hybrid DFT (HSE06) gives Rb2O6IBr [R3m] (remark: doubtful: it includes the strain energy of another functional's geometry) an energy of mixing from RbO3Br and RbO3I in the R3m structure of 7.002 meV/atom.